{"compound": "SrTiO₃ crystallized in a perovskite lattice", "system": "(111) film clamped to the lattice of CaRuO3, space group P-1, pseudocubic axes a ≤ b ≤ c, single domain at 0 K and fixed strain", "method": "DFT-LDA", "remark": "the same calculation in r2SCAN+rVV10 missed its lab check; functionals disagree over twofold along one direction; omits the quantum motion that keeps real SrTiO3 non-polar", "lowest principal static dielectric constant": 145, "middle eigenvalue of the static dielectric tensor": 180, "static relative permittivity εr (maximum principal value)": 227}
{"compound": "Ti-site co-substituted SrTiO₃ perovskite (1 Mg + 2 Nb, 8-f.u. cell)", "system": "lowest arrangement found, stress-free, space group P1, pseudocubic axes a ≤ b ≤ c, single domain at 0 K and fixed strain", "method": "DFT (PBEsol)", "remark": "the same calculation in r2SCAN+rVV10 missed its lab check; a very soft mode makes the permittivity uncertain along one axis; functionals disagree over twofold along one direction; the cell is polar, so this may be a frozen ferroelectric's response; its symmetry isn't settled; omits the quantum motion that keeps real SrTiO3 non-polar", "lowest principal static dielectric constant": 90.0, "middle eigenvalue of the static dielectric tensor": 290, "static relative permittivity εr (maximum principal value)": 570}
{"compound": "anatase TiO2 with 1 Ce for Ti in 8 formula units", "system": "stress-free, space group Cmm2, the ideal anatase cell's axes a ≤ b, single domain at 0 K and fixed strain", "method": "DFT-LDA", "remark": "the same calculation in r2SCAN+rVV10 missed its lab check; a very soft mode makes the permittivity uncertain along one axis; functionals give different space groups; the cell is polar, so this may be a frozen ferroelectric's response", "lowest principal static dielectric constant": 24.5, "middle eigenvalue of the static dielectric tensor": 70.3, "static relative permittivity εr (maximum principal value)": 93.2}
{"compound": "anatase TiO₂ supercell of 16 formula units with 1 Ti replaced by Ba and 1 O vacancy", "system": "lowest arrangement found, stress-free, space group P1, the ideal anatase cell's axes a ≤ b, single domain at 0 K and fixed strain", "method": "r²SCAN+rVV10 with PBEsol's Born charges and ε∞", "remark": "this method missed its lab check; the anatase cell is partly reconstructed; functionals disagree on whether it's polar; the cell is polar, so this may be a frozen ferroelectric's response", "lowest principal static dielectric constant": 25.8, "middle eigenvalue of the static dielectric tensor": 50.3, "static relative permittivity εr (maximum principal value)": 75.0}
{"compound": "a (110) superlattice of rock-salt SrO and BaO", "system": "3 and 1 cation planes in turn, stress-free, space group Pmmm, pseudocubic axes a ≤ b, single domain at 0 K and fixed strain", "method": "DFT-LDA", "remark": "not checked against measurements", "lowest principal static dielectric constant": 28.3, "middle eigenvalue of the static dielectric tensor": 30.9, "static relative permittivity εr (maximum principal value)": 57.8}
{"compound": "anatase TiO2 with 2 Ba for Ti and 2 O vacancies in 8 formula units", "system": "lowest arrangement found, stress-free, space group P-1, the ideal anatase cell's axes a ≤ b, single domain at 0 K and fixed strain", "method": "DFT-LDA", "remark": "the same calculation in r2SCAN+rVV10 missed its lab check; the anatase cell is probably only metastable", "lowest principal static dielectric constant": 12.2, "middle eigenvalue of the static dielectric tensor": 16.7, "static relative permittivity εr (maximum principal value)": 17.4}
{"compound": "Zr-substituted anatase TiO₂ (1 Zr on Ti sites per 8 formula units)", "system": "(001) film at +2% biaxial strain, space group P2, the ideal anatase cell's axes a ≤ b, single domain at 0 K and fixed strain", "method": "DFT (PBEsol)", "remark": "the same calculation in r2SCAN+rVV10 missed its lab check; the cell is polar, so this may be a frozen ferroelectric's response", "lowest principal static dielectric constant": 30.2, "middle eigenvalue of the static dielectric tensor": 85.1, "static relative permittivity εr (maximum principal value)": 106}
{"compound": "RP Ca₃Hf₂O₇", "system": "(001) film at -2% biaxial strain, space group Cmc21, the ideal Ruddlesden-Popper cell's axes a ≤ b, single domain at 0 K and fixed strain", "method": "r²SCAN+rVV10 with PBEsol's Born charges and ε∞", "remark": "not checked against measurements", "lowest principal static dielectric constant": 20.5, "middle eigenvalue of the static dielectric tensor": 21.3, "static relative permittivity εr (maximum principal value)": 22.2}
{"compound": "(Y, F) co-doped rutile TiO₂ with 1 Y replacing Ti and 1 F replacing O in 8 formula units", "system": "lowest arrangement found, stress-free, space group Cm, the ideal rutile cell's axes a ≤ b, single domain at 0 K and fixed strain", "method": "DFT-LDA", "remark": "the same calculation in r2SCAN+rVV10 missed its lab check; undoped rutile TiO2 comes out much too soft", "lowest principal static dielectric constant": 38.7, "middle eigenvalue of the static dielectric tensor": 63.5, "static relative permittivity εr (maximum principal value)": 93.9}
{"compound": "perovskite cell of 4 SrTiO₃ units with 3 of its strontium atoms replaced by barium", "system": "lowest arrangement found, (110) film at 0% biaxial strain, space group Pm, pseudocubic axes a ≤ b, single domain at 0 K and fixed strain", "method": "r²SCAN+rVV10 with PBEsol's Born charges and ε∞", "remark": "this method missed its lab check; for one orientation of the dopants; the cell is polar, so this may be a frozen ferroelectric's response; omits the quantum motion that keeps real SrTiO3 non-polar", "lowest principal static dielectric constant": 38.5, "middle eigenvalue of the static dielectric tensor": 80.8, "static relative permittivity εr (maximum principal value)": 81.7}
{"compound": "anatase TiO₂ supercell of 8 formula units with 2 Ti replaced by In and 1 O vacancy", "system": "lowest arrangement found, stress-free, space group P1, the ideal anatase cell's axes a ≤ b, single domain at 0 K and fixed strain", "method": "DFT (PBEsol)", "remark": "the same calculation in r2SCAN+rVV10 missed its lab check; the anatase cell is probably only metastable; the anatase cell is partly reconstructed", "lowest principal static dielectric constant": 14.6, "middle eigenvalue of the static dielectric tensor": 19.4, "static relative permittivity εr (maximum principal value)": 29.0}
{"compound": "superlattice of alternating (110) layers of perovskite SrTiO₃ and BaZrO₃", "system": "2 and 2 cation planes in turn, stress-free, space group P2, pseudocubic axes a ≤ b, single domain at 0 K and fixed strain", "method": "DFT-LDA", "remark": "the same calculation in r2SCAN+rVV10 missed its lab check; the cell is polar, so this may be a frozen ferroelectric's response; omits the quantum motion that keeps real SrTiO3 non-polar", "lowest principal static dielectric constant": 33.9, "middle eigenvalue of the static dielectric tensor": 56.8, "static relative permittivity εr (maximum principal value)": 118}
{"compound": "RP Ca₂ZrO₄", "system": "stress-free, space group Pbca, the ideal Ruddlesden-Popper cell's axes a ≤ b, single domain at 0 K and fixed strain", "method": "r²SCAN+rVV10 with PBEsol's Born charges and ε∞", "lowest principal static dielectric constant": 14.9, "middle eigenvalue of the static dielectric tensor": 22.2, "static relative permittivity εr (maximum principal value)": 23.2}
{"compound": "rutile TiO₂ codoped with 1 Mg_Ti and 2 Sb_Ti per 8 f.u.", "system": "lowest arrangement found, stress-free, space group Imm2, the ideal rutile cell's axes a ≤ b, single domain at 0 K and fixed strain", "method": "r²SCAN+rVV10 with PBEsol's Born charges and ε∞", "remark": "this method missed its lab check; functionals disagree over twofold along one direction; the cell is polar, so this may be a frozen ferroelectric's response; undoped rutile TiO2 comes out much too soft", "lowest principal static dielectric constant": 31.8, "middle eigenvalue of the static dielectric tensor": 62.9, "static relative permittivity εr (maximum principal value)": 178}
{"compound": "NaCl-type MgO with 4 Be substituted for Mg per 16 formula units", "system": "one quasi-random cell, (111) film at -1% biaxial strain, space group P1, pseudocubic axes a ≤ b ≤ c, single domain at 0 K and fixed strain", "method": "DFT (PBEsol)", "remark": "the same calculation in r2SCAN+rVV10 missed its lab check; for one orientation of the dopants; r2SCAN+rVV10 misses the rise in permittivity seen in real (Be,Mg)O films", "lowest principal static dielectric constant": 8.93, "middle eigenvalue of the static dielectric tensor": 9.36, "static relative permittivity εr (maximum principal value)": 12.0}
{"compound": "rutile TiO₂ with 2 Ti replaced by Al and 1 oxygen vacancy in a supercell of 24 formula units", "system": "lowest arrangement found, stress-free, space group Amm2, the ideal rutile cell's axes a ≤ b, single domain at 0 K and fixed strain", "method": "DFT-LDA", "remark": "the same calculation in r2SCAN+rVV10 missed its lab check; functionals disagree over twofold along one direction; functionals disagree on whether it's polar; the cell is polar, so this may be a frozen ferroelectric's response; undoped rutile TiO2 comes out much too soft", "lowest principal static dielectric constant": 97.2, "middle eigenvalue of the static dielectric tensor": 123, "static relative permittivity εr (maximum principal value)": 290}